Simulation summary

TiO2(B) [C2/m], Bi substituting for Ti (5-fold site), 1 in 12 by DFT-r2SCAN => net magnetic moment of the simulation cell (spin only) 1 μB, highest spin moment of any atom 0.137 μB
ZrNbCu2Si4 [P4mm], neutral Cu-on-Si antisite (next to 4 Cu and 4 Zr), 32-atom cell by DFT-HSE06 => average DOS within approximately ±0.4 eV of the Fermi level 0.252 states/eV per atom
Pt₃NiO₈, neutral Ni on the Pt site (NiPt) in a sheet, calculated in a cell of 36 atoms by DFT-HSE06 => ionization energy 8.6 eV
L12 PtAu₃ [Pm3̄m, #221] by MACE-MPA-0 (machine-learned potential) => average volume per atom 17 Å^3/atom
Ga₅Al₂PAs₆ [I4̄m2, #119], As-site Sn (SnAs) (site 2 of 3), 1-in-12 replacement by DFT-HSE06 (remark: doubtful: the cell isn't fully relaxed) => energy of substitution 1.9 eV
Mg₉In₂Sn [P4/mmm, #123], Mg-site Ag (AgMg) (site 1 of 4), 1-in-36 replacement by BEEF-vdW => energy of substitution 0.0 eV
In₆AlGaPtO₈ [F4̄3m, #216] by DFT-HSE06 => VRH shear modulus G 62.79 GPa, Hill-averaged Young's modulus 164.8 GPa, mixing energy relative to In₆Ga₂PtO₈ and In₆Al₂PtO₈ in the Fm3̄m structure -0.212 meV atom⁻¹, Hill-averaged Poisson ratio 0.312, polycrystalline longitudinal elastic wave velocity v_l 5.572 km s⁻¹, transverse sound velocity v_t of the polycrystalline aggregate 2.911 km s⁻¹
Sr₃Sc₂O₆ [I4/mmm, #139], Sr-site K (KSr) (8-fold site), 1-in-9 replacement by DFT-r2SCAN => a 4.065 Å, c 20.38 Å, mean distance between the dopant and its 8 nearest neighbours 2.752 Å, relative change in mean atomic volume 1.208 %
In₂Al₂AsSb₃ [Pm, #6], neutral Sb vacancy (VSb) (site 2 of 3), calculated in a cell of 32 atoms by DFT-r2SCAN => average outward displacement of the defect's nearest neighbors -0.298 Å, largest displacement magnitude among host-lattice atoms 0.630 Å
Pt₄Ag₅ [I4/mmm, #139] by DFT-r2SCAN => a 8.579 Å, c 3.981 Å
Cs₂PdH₄ [P4₂/mnm, #136] by DFT-PBEsol => ΔE_f -0.3 eV atom⁻¹
Zn₆S₅Te [C2, #5], neutral Zn vacancy (VZn) (site 2 of 3), relative to the pure elements, supercell of 36 atoms by r2SCAN+D3(BJ)-ATM => defect formation energy 4.1 eV
zincblende MgTe, Te-site Si (SiTe), 1-in-16 replacement by WC (remark: doubtful: it includes the strain energy of another functional's geometry) => energy of substitution 4.4 eV
PdTl2 [I4/mcm], (101) surface, 6.5 Å film by DFT-PBEsol => average DOS within approximately ±0.2 eV of the Fermi level 0.567 states/eV per atom
CoS2O6F2 [P-3], neutral F vacancy, 33-atom cell by rMS-RPBEl => calculated energy gap between occupied and unoccupied states 0.699 eV
normal spinel Mg₂SnO₄ by rigid-ion Morse (force field) => polycrystalline longitudinal elastic wave velocity v_l 6.723 km s⁻¹, transverse sound velocity v_t of the polycrystalline aggregate 3.220 km s⁻¹, θ_D^el 476.2 K [experiment: longitudinal speed of sound = 6.83 km/s (spinel, polycrystal), transverse speed of sound = 3.91 km/s (spinel, polycrystal)]
Ti₃Mn₈Al [P3m1, #156], Ti-site vanadium (next to 3 Al, 12 Mn and 1 Ti), 1-in-9 replacement by DFT-r2SCAN => energy of substitution 0.6 eV
Mn₃ReAl₂ [Amm2, #38] by MACE-MPA-0 (machine-learned potential) => average volume per atom 13 Å^3/atom
Ba₂AlTaO₆ [Fm3̄m, #225], Ta-site Ir (IrTa), 1-in-4 replacement by DFT-PBEsol (remark: doubtful: differences from other cells or methods may come from unequal k-meshes, smearings or other settings) => highest spin moment of any atom 0.843 μB
GaVO₄(001) [C2/m, #12], 6.2 Å slab by DFT-HSE06 => calculated bandgap 3.9 eV
HfSnS₂Se₂ [P3m1, #156], Se-site Cl (ClSe) (site 2 of 4), 1-in-16 replacement by r2SCAN+D3(BJ) => energy of substitution -0.6 eV
SrZrSe₃ [Pnma, #62] by r2SCAN+D3(BJ) (remark: doubtful: it includes the strain energy of another functional's geometry) => ΔE_f -1.9 eV atom⁻¹
CsLiCu₂Br₄(010) [I222, #23], 12.5 Å slab by DFT-HSE06 => calculated E_g (direct) 3.978 eV
ZrRuIn(110) [Cmcm, #63], 8.1 Å slab by DFT-HSE06 => calculated bandgap 0.0 eV